- amorphous In-Ga-O with In:Ga = 2:1, In atom (with a share of the trapped electrons; neighbours O at 2.24, 2.24, 2.27, 2.35 and 2.36 Å; nearest metal In at 2.97 Å; 2.15 Å from the defect) at an O vacancy (charge 0; the missing O was bonded to 4 In; nearest metals In at 1.6 Å, In at 2.2 Å, In at 2.2 Å, In at 2.6 Å and In at 3.6 Å): r2SCAN (remark: a learned potential made the glass) gain of s electrons in the atom's sphere (relative to the same atom without the defect) 0.09
- amorphous Ga-Zn-O with Ga:Zn = 1:1, Ga atom (with a share of the trapped electrons; neighbours O at 1.94, 1.95 and 1.95 Å; nearest metal Zn at 2.35 Å; 2.52 Å from the defect) at interstitial H (charge -1; as a hydroxyl; nearest metals Ga at 2.5 Å, Zn at 2.6 Å, Zn at 2.7 Å, Ga at 2.7 Å and Ga at 3.6 Å): r2SCAN (remark: a learned potential made the glass; metals trap two of the electrons; includes a lasting rearrangement of the glass) gain of s electrons in the atom's sphere (relative to the same atom without the defect) 0.14
- amorphous In-Ga-O with In:Ga = 1:1, Ga atom (with a share of the trapped electrons; neighbours O at 1.88, 1.90 and 1.95 Å; nearest metal In at 2.70 Å; 4.09 Å from the defect) at interstitial H (charge -1; as a hydroxyl; nearest metals Ga at 2.3 Å, Ga at 2.5 Å, In at 2.6 Å, Ga at 2.6 Å and In at 2.9 Å): r2SCAN (remark: a learned potential made the glass; metals trap two of the electrons, and in HSE06 such forms are almost never as stable as charge +1; includes a lasting rearrangement of the glass) gain of s electrons in the atom's sphere (relative to the same atom without the defect) 0.07
- a-InGaZnO (In:Ga:Zn = 4:1:1), In atom (with a share of the trapped electrons; neighbours O at 2.09, 2.13 and 2.16 Å; nearest metal In at 2.85 Å; 2.69 Å from the defect) at interstitial H (charge -1; as a hydroxyl; nearest metals Ga at 2.4 Å, In at 2.7 Å, In at 2.7 Å, In at 2.9 Å and In at 3.1 Å): r2SCAN (remark: a learned potential made the glass; metals trap two of the electrons, and in HSE06 such forms are almost never as stable as charge +1; includes a lasting rearrangement of the glass) gain of s electrons in the atom's sphere (relative to the same atom without the defect) 0.18
- amorphous In-Zn-O with In:Zn = 1:2, Zn atom (with a share of the trapped electrons; neighbours O at 1.88 and 1.95 Å; nearest metal Zn at 2.44 Å; 2.88 Å from the defect) at an O vacancy holding one H (charge -1; as H on metal; the missing O was bonded to 4 Zn; nearest metals Zn at 1.8 Å, Zn at 1.8 Å, Zn at 2.0 Å, Zn at 2.1 Å and Zn at 2.9 Å): r2SCAN (remark: a learned potential made the glass; it may ionize in a larger cell; metals trap two of the electrons, and in HSE06 such forms are almost never as stable as charge +1) gain of s electrons in the atom's sphere (relative to the same atom without the defect) 0.19
- a-InGaZnO (In:Ga:Zn = 2:3:1), In atom (with a share of the trapped electrons; neighbours O at 2.15, 2.23, 2.23 and 2.38 Å; nearest metal Ga at 2.70 Å; 1.59 Å from the defect) at an O vacancy with one H 2.5 Å away (charge -1; as H on metal; the missing O was bonded to 2 In, 1 Ga and 1 Zn; the metals nearest to the vacant site are In at 1.6 Å, Ga at 1.7 Å, Zn at 2.3 Å, In at 2.6 Å and In at 3.5 Å): r2SCAN (remark: a learned potential made the glass; metals trap two of the electrons, and in HSE06 such forms are almost never as stable as charge +1) gain of s electrons in the atom's sphere (relative to the same atom without the defect) 0.14
- amorphous In-Ga-Zn oxide (In:Ga:Zn = 2:1:3), In atom (with a share of the trapped electrons; neighbours O at 2.10, 2.17 and 2.28 Å; nearest metal Ga at 2.66 Å; 1.72 Å from the defect) at an O vacancy with one H 3.6 Å away (charge -1; as H on metal; the missing O was bonded to 1 In, 2 Ga and 1 Zn; the metals nearest to the vacant site are Ga at 1.3 Å, In at 1.7 Å, Zn at 2.7 Å, Ga at 3.1 Å and Zn at 3.3 Å): r2SCAN (remark: a learned potential made the glass; metals trap two of the electrons, and in HSE06 such forms are almost never as stable as charge +1) gain of s electrons in the atom's sphere (relative to the same atom without the defect) 0.15
- amorphous In-Ga-O with In:Ga = 1:5, Ga atom (with a share of the trapped electrons; neighbours O at 1.91, 1.94 and 1.95 Å; nearest metal Ga at 2.43 Å; 1.55 Å from the defect) at an O vacancy with one H 2.9 Å away (charge -1; as H on metal; the missing O was bonded to 4 Ga; the metals nearest to the vacant site are Ga at 1.4 Å, Ga at 1.5 Å, Ga at 2.4 Å, Ga at 3.5 Å and Ga at 3.8 Å): r2SCAN (remark: a learned potential made the glass; metals trap two of the electrons, and in HSE06 such forms are almost never as stable as charge +1) gain of s electrons in the atom's sphere (relative to the same atom without the defect) 0.14
- a-InGaZnO (In:Ga:Zn = 1:2:1), Zn atom (with a share of the trapped electrons; neighbours O at 1.94, 2.09 and 2.33 Å; nearest metal Ga at 2.49 Å; 1.63 Å from the defect) at an O vacancy (charge 0; the missing O was bonded to 2 Ga and 1 Zn; nearest metals Zn at 1.6 Å, Ga at 1.7 Å, Ga at 2.3 Å, Ga at 2.8 Å and Zn at 3.7 Å): r2SCAN (remark: a learned potential made the glass) gain of s electrons in the atom's sphere (relative to the same atom without the defect) 0.04
- a-InGaZnO (In:Ga:Zn = 1:4:1), Ga atom (with a share of the trapped electrons; neighbours O at 1.93, 1.95 and 2.14 Å; H at 1.80 Å; nearest metal Ga at 2.47 Å; 1.28 Å from the defect) at an O vacancy holding one H (charge -1; as H on metal; the missing O was bonded to 2 Ga and 1 Zn; nearest metals Ga at 1.3 Å, Ga at 1.7 Å, Zn at 2.1 Å, Ga at 3.0 Å and Ga at 3.5 Å): r2SCAN (remark: a learned potential made the glass; metals trap two of the electrons, and in HSE06 such forms are almost never as stable as charge +1) gain of s electrons in the atom's sphere (relative to the same atom without the defect) 0.09
- am-In₂O₃, In atom (with a share of the trapped electrons; neighbours O at 2.07, 2.07, 2.23 and 2.47 Å; nearest metal In at 2.84 Å; 1.63 Å from the defect) at an O vacancy with one H 2.1 Å away (charge -1; as H on metal; the missing O was bonded to 3 In; the metals nearest to the vacant site are In at 1.6 Å, In at 1.8 Å, In at 2.1 Å, In at 3.6 Å and In at 3.8 Å): r2SCAN (remark: a learned potential made the glass; it may ionize in a larger cell; metals trap two of the electrons, and in HSE06 such forms are almost never as stable as charge +1) gain of s electrons in the atom's sphere (relative to the same atom without the defect) 0.08
- amorphous In-Ga-O with In:Ga = 3:1, In atom (with a share of the trapped electrons; neighbours O at 2.12, 2.26, 2.41, 2.46 and 2.53 Å; nearest metal Ga at 3.24 Å; 1.85 Å from the defect) at an O vacancy (charge 0; the missing O was bonded to 2 In and 1 Ga; nearest metals In at 1.9 Å, In at 2.1 Å, Ga at 2.1 Å, In at 3.4 Å and In at 3.5 Å): r2SCAN (remark: a learned potential made the glass; it may ionize in a larger cell) gain of s electrons in the atom's sphere (relative to the same atom without the defect) 0.14
- amorphous Ga-Zn oxide (Ga:Zn = 1:5), Zn atom (with a share of the trapped electrons; neighbours O at 1.96, 2.05 and 2.19 Å; nearest metal Zn at 2.64 Å; 1.65 Å from the defect) at an O vacancy (charge 0; the missing O was bonded to 4 Zn; nearest metals Zn at 1.6 Å, Zn at 1.7 Å, Zn at 1.7 Å, Zn at 2.0 Å and Zn at 3.1 Å): r2SCAN (remark: a learned potential made the glass) gain of s electrons in the atom's sphere (relative to the same atom without the defect) 0.05
- amorphous In-Zn-O with In:Zn = 2:1, In atom (with a share of the trapped electrons; neighbours O at 2.08, 2.18, 2.24 and 2.50 Å; nearest metal In at 2.88 Å; 1.33 Å from the defect) at an O vacancy (charge 0; the missing O was bonded to 3 In; nearest metals In at 1.3 Å, In at 1.7 Å, In at 3.4 Å, Zn at 3.5 Å and In at 3.5 Å): r2SCAN (remark: a learned potential made the glass; the structure isn't a minimum in HSE06; it may ionize in a larger cell; includes a lasting rearrangement of the glass) gain of s electrons in the atom's sphere (relative to the same atom without the defect) 0.12
- amorphous Ga-Zn oxide (Ga:Zn = 2:1), Ga atom (with a share of the trapped electrons; neighbours O at 1.87, 1.92 and 1.98 Å; nearest metal Ga at 2.45 Å; 1.82 Å from the defect) at an O vacancy holding one H (charge -1; as H on metal; the missing O was bonded to 3 Ga; nearest metals Ga at 1.7 Å, Ga at 1.8 Å, Ga at 2.2 Å, Zn at 2.9 Å and Ga at 3.1 Å): r2SCAN (remark: a learned potential made the glass; metals trap two of the electrons) gain of s electrons in the atom's sphere (relative to the same atom without the defect) 0.12
- amorphous Ga-Zn-O with Ga:Zn = 1:2, Zn atom (with a share of the trapped electrons; neighbours O at 1.88 and 2.01 Å; nearest metal Ga at 2.34 Å; 1.53 Å from the defect) at an O vacancy (charge 0; the missing O was bonded to 2 Ga and 1 Zn; nearest metals Zn at 1.5 Å, Ga at 1.9 Å, Ga at 2.4 Å, Ga at 2.9 Å and Zn at 3.2 Å): r2SCAN (remark: a learned potential made the glass; includes a lasting rearrangement of the glass) gain of s electrons in the atom's sphere (relative to the same atom without the defect) 0.12
- amorphous In-Zn-O with In:Zn = 1:1, In atom (with a share of the trapped electrons; neighbours O at 2.14, 2.15 and 2.21 Å; nearest metal Zn at 2.75 Å; 3.14 Å from the defect) at interstitial H (charge -1; as a hydroxyl; nearest metals Zn at 2.5 Å, Zn at 2.7 Å, In at 2.8 Å, In at 2.8 Å and In at 3.0 Å): r2SCAN (remark: a learned potential made the glass; it may ionize in a larger cell; metals trap two of the electrons, and in HSE06 such forms are almost never as stable as charge +1) gain of s electrons in the atom's sphere (relative to the same atom without the defect) 0.13
- a-InGaZnO (In:Ga:Zn = 3:2:1), Ga atom (with a share of the trapped electrons; neighbours O at 1.92, 1.94 and 1.96 Å; nearest metal In at 2.70 Å; 2.84 Å from the defect) at an O vacancy holding one H (charge -1; as H on metal; the missing O was bonded to 1 In and 2 Ga; nearest metals Ga at 1.8 Å, In at 2.4 Å, Ga at 2.8 Å, In at 3.4 Å and Ga at 3.5 Å): r2SCAN (remark: a learned potential made the glass; it may ionize in a larger cell; metals trap two of the electrons, and in HSE06 such forms are almost never as stable as charge +1) gain of s electrons in the atom's sphere (relative to the same atom without the defect) 0.13
- amorphous In-Ga-O with In:Ga = 1:2, Ga atom (with a share of the trapped electrons; neighbours O at 1.87, 1.99, 2.02 and 2.02 Å; nearest metal In at 2.96 Å; 1.79 Å from the defect) at an O vacancy (charge 0; the missing O was bonded to 3 In and 1 Ga; nearest metals Ga at 1.8 Å, In at 2.0 Å, In at 2.0 Å, In at 2.8 Å and In at 3.6 Å): r2SCAN (remark: a learned potential made the glass) gain of s electrons in the atom's sphere (relative to the same atom without the defect) 0.06